Task: estimate the DFT (PBE) result for InGa3P4 (Cm) (remark: doubtful).
Answer: ε∞ (isotropic average) 10.64 and long-wavelength index of refraction (isotropic average) 3.263

Q: What does rVV10 give for the (0001) facet of TiC (titanium monocarbide) (P6₃/mmc) (film 12.9 angstroms in thickness)?
A: The workfunction is 4.43 eV.
Experimentally, TiC (Fm-3m) has a work function of 3.35 eV (thermionic emission).

Q: What does PET-MAD-S 1.6 (machine-learned potential) give for the (1 0 0) facet of osmium cadmium silicide (Os₄Cd₃Si₃) (C2/m) (film 21.0 angstroms in thickness)?
A: The surface energy γ is 1.29 J/m2.

Q: What does DFT (PBEsol) give for a neutral mercury-site vacancy in barium copper mercury sulfide (Ba₂CuHgS₄) (P4/mmm) (relative to the pure elements, supercell of 32 atoms)?
A: The formation energy E_f is 1.28 eV.

Task: estimate the DFT (PBEsol) result for hafnium tantalum carbide (HfTa₂C₃) (I4/mmm).
Answer: C33 715.3 GPa, C44 188.3 GPa and isotropic Poisson ratio (VRH) 0.213

Task: estimate the DFT (PBEsol) result for tantalum hafnium titanium silicide (Ta₃HfTi₄Si₈) (Pmm2).
Answer: density of states within about 0.4 eV of the Fermi energy 0.597 states/eV per atom

Task: estimate the PET-OMat-S (machine-learned potential) result for the (110) surface of Fe2PtPd (Pmmm) (6.5 Å film).
Answer: surface energy γ 1.70 J/m2

Task: estimate the PBE+D3(BJ) result for a nanosheet of 2H-tantalum(IV) sulfide (5-layer stack).
Answer: average nearest-neighbor distance 2.468 Å, height difference Δz between the highest and lowest atoms 27.18 Å and average interlayer distance d 6.011 Å

Q: What does DFT (PBEsol) give for a neutral aluminum-site vacancy (site 2 of 6) in Al₆P₅As (Pm) (cell size N_atoms = 24)?
A: The average nearest-neighbor outward relaxation at the defect site is -0.013 Å and the largest displacement of a host atom is 0.106 Å.

Task: estimate the DFT (PBE) result for the (100) surface of Ga2Al3P2As3 (Imm2) (6.0 Å film).
Answer: electron affinity 4.94 eV

Task: estimate the r2SCAN meta-GGA result for N substituting for O (next to 2 Ge and 1 Sn) in GeSnO4 (Cmmm) (1 in 16).
Answer: M_tot per cell 1 μB and largest single-site spin moment (m_max) 0.639 μB

Task: estimate the DFT (PBEsol) result for the (11-20) surface of MgAl7 (R-3m) (4.3 Å film).
Answer: density of states within about 0.2 eV of the Fermi energy 0.466 states/eV per atom

Task: estimate the DFT (PBEsol) result for the (1 0 0) facet of Nb-Ni-Al compound NbNiAl₂ (I4̄m2) (film 7.6 angstroms in thickness).
Answer: workfunction 4.06 eV

Task: estimate the DFT-LDA result for a nanosheet of TiS₃ (titanium trisulfide) (P2₁/m) (1-layer slab).
Answer: ionisation energy 5.59 eV

Q: What does DFT (PBEsol) give for yttrium aluminum nitride (YAl₃N₄) (C2/m)?
A: The D_calc is 4.703 g/cc, the average nearest-neighbor distance is 2.036 Å and the average distance from Al to its 6 nearest neighbors is 2.113 Å.

Task: estimate the DFT (PBEsol) result for the Hf₃C₂N(1 0 0) surface (C2/m) (film 13.7 angstroms in thickness).
Answer: workfunction 3.05 eV

Q: What does AM05 give for the (1 1 0) facet of LiAlF₄ (lithium tetrafluoroaluminate) (P4̄3m) (film 11.7 angstroms in thickness) (remark: doubtful: it includes the strain energy of another functional's geometry)?
A: The surface energy γ is 0.22 J/m2.

Task: estimate the RPBE result for ordered Mg₀.₅Cd₀.₅O (P4̄m2).
Answer: volume per atom 15.0 A^3/atom

Q: What does PBEsol+D3(BJ) give for the Al₃As₂Sb(1 0 0) surface (Imm2) (film 4.1 angstroms in thickness)?
A: The electron affinity is 3.58 eV.

Task: estimate the DFT (PBE) result for a neutral O vacancy (next to 3 Al and 1 Cu) in Cu2InAlO4 (P-3m1) (32-atom cell).
Answer: average nearest-neighbor outward relaxation at the defect site -0.098 Å and largest displacement of a host atom 0.460 Å

Task: estimate the r²SCAN+D4 result for the (1 0 0) facet of potassium silver telluride (KAgTe) (P4/nmm) (film 14.2 angstroms in thickness) (remark: doubtful: it includes the strain energy of another functional's geometry).
Answer: surface energy γ 0.38 J/m2

Q: What does DFT (PBE) give for sulfur-site phosphorus (next to 6 Mo) in ZrMoCS (P6̄m2) (25% P substitution)?
A: The density of states within about 0.4 eV of the Fermi energy is 0.479 states/eV per atom.

Task: estimate the DFT-LDA result for a nanosheet of brucite-type H₂NiO₂ (2-layer stack).
Answer: electron affinity 1.18 eV

Q: What does r2SCAN meta-GGA give for the ordered Cd₀.₂₅Zn₀.₇₅O(112̄0) surface (P3m1) (film 4.9 angstroms in thickness)?
A: The ionisation energy is 6.04 eV.

Task: estimate the DFT (PBE) result for the (110) surface of rock-salt ScN (Fm-3m) (14.2 Å film).
Answer: density of states within about 0.2 eV of the Fermi energy 0.047 states/eV per atom

Q: What does rev-vdW-DF2 give for lead-site vanadium in TiPbS₂Se₂ (P3m1) (site fraction 1/4)?
A: The a is 3.642 Å, the average nearest-neighbor distance at the 6-coordinate dopant site is 2.433 Å and the relative change in volume per atom is -1.791 %.

Task: estimate the DFT (PBEsol) result for the hexagonal close-packed ruthenium metal(0001) surface (film 4.3 angstroms in thickness).
Answer: density of states within about 0.2 eV of the Fermi energy 1.339 states/eV per atom

Task: estimate the PBE+D3(BJ) result for the rock-salt quicklime(1 1 0) surface (film 3.4 angstroms in thickness) (remark: doubtful: it includes the strain energy of another functional's geometry).
Answer: surface energy γ 1.46 J/m2
As measured, CaO (Fm-3m) has a mean surface energy of 1.37 J/m² (296 K, surface enthalpy from heat of dissolution of powder, heat of solution calorimetry).

Q: What does GW (G0W0 from PBE) give for InAl2GaO6 (R3)?
A: The computed band gap Eg is 4.70 eV.

Task: estimate the DFT-LDA result for niobium-site tantalum in niobium tungsten sulfide (NbWS₄) (P6̄m2) (site fraction 1/4).
Answer: density of states within about 0.4 eV of the Fermi energy 0.353 states/eV per atom

Q: What does r2SCAN meta-GGA give for Co substituting for Fe in beta-FeB (Pnma) (25% Co)?
A: The density of states within about 0.4 eV of the Fermi energy is 0.597 states/eV per atom, the spin polarization near the Fermi level is -31.75 %, the M_tot per cell is 5.078 μB and the largest single-site spin moment (m_max) is 1.931 μB.

Task: estimate the DFT (PBE) result for the (11-20) surface of InBP2 (R3m) (5.5 Å film).
Answer: average nearest-neighbor distance 2.088 Å, slab thickness between the outermost nuclei 4.372 Å and smallest interatomic separation 1.912 Å